Computed values

According to r²SCAN + Boltzmann transport with a constant mean free path, La2MgCu2 in P4/mbm, #127 (geometry optimized at the r²SCAN level) (remark: this method missed its lab check) has an apparent carrier density from the size of the mean Hall coefficient at 295 K of 3.62 ×10²² cm⁻³ and a Hall mobility at 295 K per nm of mean free path of 1.07 cm²/(V s).
According to r²SCAN + Boltzmann transport with a constant mean free path, AuCd-type MoPt (crystal structure from r2SCAN, cell edges b, a, c in order of increasing length) (remark: this method missed its lab check; so anisotropic that a polycrystal's value can lie far from the mean) has an apparent carrier density from the size of the mean Hall coefficient at 295 K of 4.37 ×10²² cm⁻³ and a Hall mobility at 295 K per nm of mean free path of 1.44 cm²/(V s).
According to HSE06 + Boltzmann transport with a constant mean free path, Ni5Al3 in Cmmm, #65 (r²SCAN geometry, c < a < b setting) (remark: the same calculation in r2SCAN missed its lab check) has an apparent carrier density from the size of the mean Hall coefficient at 295 K of 2.60 ×10²² cm⁻³ and a Hall mobility at 295 K per nm of mean free path of 1.87 cm²/(V s).
According to r²SCAN + spin-orbit coupling + Boltzmann transport with a constant mean free path, NiBi3 in Pnma (r2SCAN structure, axes b < a < c) (remark: the same calculation in r2SCAN missed its lab check; without dispersion, so weakly bound layers or chains may lie too far apart; so anisotropic that a polycrystal's value can lie far from the mean) has an apparent carrier density from the size of the mean Hall coefficient at 295 K of 2.65 ×10²² cm⁻³ and a Hall mobility at 295 K per nm of mean free path of 0.797 cm²/(V s).
According to r²SCAN + Boltzmann transport with a constant mean free path, LaRhAs in I4_1md, #109 (geometry optimized at the r²SCAN level) (remark: this method missed its lab check) has an apparent carrier density from the size of the mean Hall coefficient at 295 K of 2.06 ×10²² cm⁻³ and a Hall mobility at 295 K per nm of mean free path of 1.39 cm²/(V s).
According to PBEsol + Boltzmann transport with a constant mean free path, LuPtSn in P-62m, #189 (geometry optimized at the r²SCAN level) (remark: the same calculation in r2SCAN missed its lab check; so anisotropic that a polycrystal's value can lie far from the mean) has an apparent carrier density from the size of the mean Hall coefficient at 295 K of 0.588 ×10²² cm⁻³ and a Hall mobility at 295 K per nm of mean free path of 4.16 cm²/(V s).
At the HSE06 + Boltzmann transport with a constant mean free path level, NaAu2 in Fd-3m (r2SCAN structure) (remark: the same calculation in r2SCAN missed its lab check) shows an apparent carrier density from the size of the mean Hall coefficient at 295 K of 3.46 ×10²² cm⁻³ and a Hall mobility at 295 K per nm of mean free path of 1.15 cm²/(V s).
According to HSE06 + Boltzmann transport with a constant mean free path, Y3GaC in Pm-3m (r2SCAN structure) (remark: the same calculation in r2SCAN missed its lab check; its Fermi surface is small, so slight doping could change this greatly) has an apparent carrier density from the size of the mean Hall coefficient at 295 K of 0.0293 ×10²² cm⁻³ and a Hall mobility at 295 K per nm of mean free path of 7.80 cm²/(V s).
At the HSE06 + Boltzmann transport with a constant mean free path level, Ca5Ir in Pnma (r2SCAN structure, axes c < a < b) (remark: the same calculation in r2SCAN missed its lab check) shows an apparent carrier density from the size of the mean Hall coefficient at 295 K of 0.944 ×10²² cm⁻³ and a Hall mobility at 295 K per nm of mean free path of 2.32 cm²/(V s).
According to HSE06 + Boltzmann transport with a constant mean free path, Zr3Al2 in P4_2/mnm, #136 (geometry optimized at the r²SCAN level) (remark: the same calculation in r2SCAN missed its lab check; so anisotropic that a polycrystal's value can lie far from the mean) has an apparent carrier density from the size of the mean Hall coefficient at 295 K of 2.09 ×10²² cm⁻³ and a Hall mobility at 295 K per nm of mean free path of 1.73 cm²/(V s).
According to r²SCAN + Boltzmann transport with a constant mean free path, Pd5ZnP in P4/mmm (r2SCAN structure) (remark: this method missed its lab check) has an apparent carrier density from the size of the mean Hall coefficient at 295 K of 2.61 ×10²² cm⁻³ and a Hall mobility at 295 K per nm of mean free path of 1.57 cm²/(V s).
According to PBEsol + Boltzmann transport with a constant mean free path, Li2AgSn2 in I4_1/amd, #141 (geometry optimized at the r²SCAN level) (remark: the same calculation in r2SCAN missed its lab check) has an apparent carrier density from the size of the mean Hall coefficient at 295 K of 0.878 ×10²² cm⁻³ and a Hall mobility at 295 K per nm of mean free path of 3.27 cm²/(V s).
According to HSE06 + Boltzmann transport with a constant mean free path, ε-NiIn in P6/mmm (r2SCAN structure) (remark: the same calculation in r2SCAN missed its lab check; so anisotropic that a polycrystal's value can lie far from the mean) has an apparent carrier density from the size of the mean Hall coefficient at 295 K of 1.47 ×10²² cm⁻³ and a Hall mobility at 295 K per nm of mean free path of 3.14 cm²/(V s).
According to LAK + Boltzmann transport with a constant mean free path, β-LiSn in I41/amd (r2SCAN structure) (remark: the same calculation in r2SCAN missed its lab check) has an apparent carrier density from the size of the mean Hall coefficient at 295 K of 1.42 ×10²² cm⁻³ and a Hall mobility at 295 K per nm of mean free path of 2.24 cm²/(V s).
At the r²SCAN + spin-orbit coupling + Boltzmann transport with a constant mean free path level, B1 LuS (geometry optimized at the r²SCAN level) (remark: the same calculation in r2SCAN missed its lab check) shows an apparent carrier density from the size of the mean Hall coefficient at 295 K of 3.40 ×10²² cm⁻³ and a Hall mobility at 295 K per nm of mean free path of 1.93 cm²/(V s).
At the PBEsol + Boltzmann transport with a constant mean free path level, Nb5Ge3 in P63/mcm (r2SCAN structure) (remark: the same calculation in r2SCAN missed its lab check; the mean Hall coefficient's sign depends on the scattering that is assumed) shows an apparent carrier density from the size of the mean Hall coefficient at 295 K of 1.39 ×10²² cm⁻³ and a Hall mobility at 295 K per nm of mean free path of 1.64 cm²/(V s).
According to LAK + Boltzmann transport with a constant mean free path, Bi5Cu4S10 in C2/m, #12 (r2SCAN-relaxed structure, b < c < a) (remark: the same calculation in r2SCAN missed its lab check; so anisotropic that a polycrystal's value can lie far from the mean) has an apparent carrier density from the size of the mean Hall coefficient at 295 K of 0.360 ×10²² cm⁻³ and a Hall mobility at 295 K per nm of mean free path of 2.65 cm²/(V s).
According to r²SCAN + Boltzmann transport with a constant mean free path, LaOs2Si2 in I4/mmm, #139 (geometry optimized at the r²SCAN level) (remark: this method missed its lab check; so anisotropic that a polycrystal's value can lie far from the mean) has an apparent carrier density from the size of the mean Hall coefficient at 295 K of 1.82 ×10²² cm⁻³ and a Hall mobility at 295 K per nm of mean free path of 2.14 cm²/(V s).
According to r²SCAN + Boltzmann transport with a constant mean free path, CaRh3B2 in P6/mmm (r2SCAN structure) (remark: this method missed its lab check; the bands' parts of the mean Hall coefficient nearly cancel, so unequal scattering could change even its sign) has an apparent carrier density from the size of the mean Hall coefficient at 295 K of 29.5 ×10²² cm⁻³ and a Hall mobility at 295 K per nm of mean free path of 0.0926 cm²/(V s).
According to PBEsol + Boltzmann transport with a constant mean free path, CaNiIn2 in Cmcm (r2SCAN structure, axes a < c < b) (remark: the same calculation in r2SCAN missed its lab check) has an apparent carrier density from the size of the mean Hall coefficient at 295 K of 12.4 ×10²² cm⁻³ and a Hall mobility at 295 K per nm of mean free path of 0.350 cm²/(V s).
According to r²SCAN + spin-orbit coupling + Boltzmann transport with a constant mean free path, RbCu4S3 in P4/mmm, #123 (geometry optimized at the r²SCAN level) (remark: the same calculation in r2SCAN missed its lab check; so anisotropic that a polycrystal's value can lie far from the mean) has an apparent carrier density from the size of the mean Hall coefficient at 295 K of 0.624 ×10²² cm⁻³ and a Hall mobility at 295 K per nm of mean free path of 3.32 cm²/(V s).
According to LAK + Boltzmann transport with a constant mean free path, SrPtIn2 in Cmcm, #63 (relaxed using the r2SCAN functional, a the shortest axis and b the longest) (remark: the same calculation in r2SCAN missed its lab check) has an apparent carrier density from the size of the mean Hall coefficient at 295 K of 3.02 ×10²² cm⁻³ and a Hall mobility at 295 K per nm of mean free path of 1.10 cm²/(V s).
According to PBEsol + Boltzmann transport with a constant mean free path, RhSi in P2_1/c, #14 (r²SCAN geometry, a < b < c setting) (remark: the same calculation in r2SCAN missed its lab check) has an apparent carrier density from the size of the mean Hall coefficient at 295 K of 0.772 ×10²² cm⁻³ and a Hall mobility at 295 K per nm of mean free path of 0.873 cm²/(V s).
According to r²SCAN + Boltzmann transport with a constant mean free path, Li2ZnSi in P63/mmc (r2SCAN structure) (remark: this method missed its lab check; the bands' parts of the mean Hall coefficient nearly cancel, so unequal scattering could change even its sign; so anisotropic that a polycrystal's value can lie far from the mean) has an apparent carrier density from the size of the mean Hall coefficient at 295 K of 0.948 ×10²² cm⁻³ and a Hall mobility at 295 K per nm of mean free path of 1.50 cm²/(V s).